LiSb$_{3}$O$_{8}$ [#14], Mg-for-Li substitution ($\mathrm{Mg_{Li}}$), 1 in 4 by r2SCAN → cell length a 5.653 Å, b-axis lattice constant 4.728 Å, c 10.39 Å, average distance from the impurity site to the 6 nearest atoms 2.083 Å, ΔV/V (per-atom volumes) 1.465 %
Mo$_{5}$B$_{2}$As [#140] by PBEsol → Debye characteristic temperature from elastic data 499.4 K
ZrAsS [#12] by r2SCAN → density of states N(E) averaged over approximately E$_{F}$ ± 0.4 eV 0.173 states/eV per atom
FeSi-type RuSi [#198], Pd-for-Si substitution ($\mathrm{Pd_{Si}}$), 12.5% Pd by r2SCAN → cell length a 4.727 Å, average distance from the impurity site to the 13 nearest atoms 2.724 Å, ΔV/V (per-atom volumes) 1.424 %
CdZn$_{2}$Se$_{2}$Te [#8] by DSH+SOC → calculated largest energy gap near the Fermi level 2.096 eV, calculated electronic gap between occupied and empty levels 2.096 eV
(100) Fe$_{2}$CoNi$_{3}$ surface [#65], 3.5 Å film by MACE-MPA-0 (machine-learned potential) → surface energy γ 2.15 J/m2
Ti$_{5}$Co$_{6}$Ni [#12], neutral Co vacancy ($\mathrm{V_{Co}}$) (next to 5 Co, 2 Ni and 6 Ti), 24-atom cell by r2SCAN+rVV10 → density of states N(E) averaged over approximately E$_{F}$ ± 0.4 eV 0.729 states/eV per atom
TiPd$_{2}$Au$_{4}$ [#12], Sc-for-Ti substitution ($\mathrm{Sc_{Ti}}$), 1 in 4 by r2SCAN → cell length a 9.185 Å, b-axis lattice constant 3.943 Å, c 6.429 Å, average distance from the impurity site to the 12 nearest atoms 2.857 Å, ΔV/V (per-atom volumes) 0.848 %